DFT results

MgSbTe2I in C2/m, monoclinic was studied in DSH, where its theoretical smallest direct gap equals 1.929 eV.